DFT results

Q: What does DFT (LDA) give for monoclinic (P21/c) HfO2 with Ti on 6.25% of the cation sites (clamped to the polar phase's (001) plane at -1% biaxial strain, in its own lowest orientation, one quasi-random Hf30Ti2O64 cell) (remark: not checked against measurements)?
A: The film energy relative to the polar orthorhombic phase (Pca2_1) film is -46.2 meV per formula unit.

Q: What does HSE06 on r2SCAN+rVV10 geometries give for polar orthorhombic (Pca21) ZrO2 with Gd on 6.25% of the cation sites and compensating vacancies on 1.56% of the O sites (clamped to the polar phase's (111) plane at 0% biaxial strain, in its own lowest orientation, one quasi-random Zr30Gd2O63 cell) (remark: not checked against measurements)?
A: The film energy relative to the polar orthorhombic phase (Pca2_1) film is -0.3 meV per formula unit.

Task: estimate the HSE06 on r2SCAN+rVV10 geometries result for HfO2, polar orthorhombic phase (Pca21) (pinned to the (011) surface mesh of the polar phase at -3% biaxial strain, own lowest-energy film orientation) (remark: not checked against measurements).
Answer: film energy relative to the polar orthorhombic phase (Pca2_1) film 0.0 meV per formula unit

Q: What does DFT (LDA) give for the monoclinic polymorph of Hf0.5Zr0.5O2 (space group P21/c) (in-plane lattice fixed to the polar phase's (111) plane at +3% biaxial strain, most stable orientation of this phase, one Hf16Zr16O64 special quasirandom structure) (remark: not checked against measurements)?
A: The film energy relative to the polar orthorhombic phase (Pca2_1) film is -54.3 meV per formula unit.

Q: What does DFT-PBEsol give for antipolar orthorhombic (Pbca) ZrO2 (clamped to the polar phase's (111) plane at 0% biaxial strain, in its own lowest orientation) (remark: not checked against measurements)?
A: The film energy relative to the polar orthorhombic phase (Pca2_1) film is -10.6 meV per formula unit.

Q: What does DFT (LDA) give for antipolar orthorhombic (Pbca) Hf0.5Zr0.5O2 with Ce on 6.25% of the cation sites (clamped to the polar phase's (001) plane at -3% biaxial strain, in its own lowest orientation, one quasi-random Hf15Zr15Ce2O64 cell) (remark: not checked against measurements)?
A: The film energy relative to the polar orthorhombic phase (Pca2_1) film is -85.6 meV per formula unit.

Task: estimate the DFT (r2SCAN) result for Sr-doped monoclinic HfO2 (P21/c) with Sr on 3.12% of cation sites and charge-compensating vacancies on 1.56% of O sites (in-plane lattice fixed to the polar phase's (001) plane at -2% biaxial strain, most stable orientation of this phase, one Hf31SrO63 special quasirandom structure) (remark: not checked against measurements).
Answer: film energy relative to the polar orthorhombic phase (Pca2_1) film -36.7 meV per formula unit

Q: What does HSE06 on r2SCAN+rVV10 geometries give for Ge-substituted Pca2₁ Hf0.5Zr0.5O2, 6.25% of cation sites (in-plane lattice fixed to the polar phase's (111) plane at +2% biaxial strain, most stable orientation of this phase, one Hf15Zr15Ge2O64 special quasirandom structure) (remark: not checked against measurements)?
A: The film energy relative to the polar orthorhombic phase (Pca2_1) film is 0.0 meV per formula unit.